compound & symmetry & system & method & remark & result \\
\hline
Mo3IrPt2 & P2/m & (100) surface, 9.7 Å film & DFT-LDA & - & WF 5.16 eV \\
Ni$_7$Sn$_8$ & #10 & neutral nickel-on-tin antisite (next to 7 Ni), 30-atom supercell, Ni-rich conditions & DFT-LDA & doubtful: it includes the strain energy of another functional's geometry & formation enthalpy 1.54 eV \\
Ba$_5$BiAs$_2$ & #140 & neutral barium-site vacancy (4-fold site), pure-element reservoirs, 32-atom supercell & DFT (PBEsol) & doubtful: it relaxed to a cell whose proportions differ from the given one's by over 8% & formation enthalpy 1.03 eV \\
HfPdCu (110) surface & #107 & 11.9 Å thick & BEEF-vdW & - & electronic density of states near the Fermi level (within about 0.2 eV) 0.560 states/eV per atom \\
Sr$_2$ZnPAs (100) surface & #11 & 7.0 Å thick & r2SCAN+rVV10 & - & surface energy σ 0.49 J/m² \\
Y$_3$Sc$_7$ (010) surface & #12 & 4.7 Å thick & DFT-LDA & doubtful: it includes the strain energy of another functional's geometry & surface energy σ 1.15 J/m² \\
HfCoAl$_2$ & - & (001)-oriented slab, about 13 Å thick, orientation given in the ordered crystal's axes, with tin in place of the outermost aluminum & DFT-LDA & - & WF 4.63 eV \\
L1₂-ordered Pt$_3$Ag & - & substitutional yttrium on the silver site, with 25% yttrium & DFT-LDA & - & electronic density of states near the Fermi level (within about 0.4 eV) 0.882 states/eV per atom \\
CdO (cadmium(II) oxide) & #87 & neutral cadmium-site vacancy, 24-atom supercell, Cd-rich conditions & optB86b-vdW & doubtful: it includes the strain energy of another functional's geometry & formation enthalpy 4.69 eV \\
Rh$_6$NiAl$_5$ (010) surface & #65 & 6.3 Å thick & r2SCAN meta-GGA & - & theoretical VBM–CBM gap 0.00 eV \\
CuAuSn & #216 & neutral tin-site vacancy, 24-atom supercell & DFT-LDA & doubtful & electronic density of states near the Fermi level (within about 0.4 eV) 0.379 states/eV per atom \\
CaLaZnIn & - & (110) film, about 8 Å thick, with Sr for the outermost Ca & HSE06 hybrid DFT & - & WF 3.19 eV \\
Zr2Ir3PtSi4 & C222 & - & HSE12s & - & electronic density of states near the Fermi level (within about 0.4 eV) 0.279 states/eV per atom \\
Mg$_5$LaY$_2$ & #139 & neutral lanthanum-on-yttrium antisite, 40-atom supercell & rMS-RPBEl & - & electronic density of states near the Fermi level (within about 0.4 eV) 0.759 states/eV per atom \\
PdNiCuIn2 & P3m1 & neutral Ni vacancy, 30-atom cell, from the pure elements & MACE-MPA-0 (machine-learned potential) & - & formation enthalpy 0.10 eV \\
CaYPd$_6$ & #123 & neutral yttrium-site vacancy, pure-element reservoirs, 32-atom supercell & PET-OMAD-S (machine-learned potential) & - & formation enthalpy 5.50 eV \\
Rb$_2$Se$_5$ & #12 & - & HSE06 hybrid DFT & - & formation energy -0.62 eV atom⁻¹ \\
HfZrCu$_2$Sn$_4$ & #99 & neutral zirconium-on-copper antisite, 32-atom supercell & DFT (PBEsol) & - & electronic density of states near the Fermi level (within about 0.4 eV) 0.426 states/eV per atom \\
ThOHCl & #166 & two-dimensional (2D) nanosheet, 1-layer-thick film & HSE06+D3(BJ) & - & electron band mass 4.34 m0 \\
Ag$_8$P (100) surface & #139 & 8.6 Å thick & HSE06 hybrid DFT & - & theoretical VBM–CBM gap 0.00 eV \\
Ti$_3$Ni & - & (001)-oriented slab, slab thickness of about 8 Å & HSE06 hybrid DFT & - & WF 3.93 eV \\
La$_2$AgAs$_2$S & #12 & - & HSE06 hybrid DFT & - & formation energy -1.42 eV atom⁻¹ \\
Ba$_2$SrCa & #99 & - & r2SCAN+SOC & - & electronic density of states near the Fermi level (within about 0.4 eV) 1.322 states/eV per atom \\
Nb$_6$WC$_2$N$_5$ & #1 & neutral nitrogen-site vacancy (site 5 of 5), 28-atom supercell & r2SCAN meta-GGA & - & electronic density of states near the Fermi level (within about 0.4 eV) 0.266 states/eV per atom \\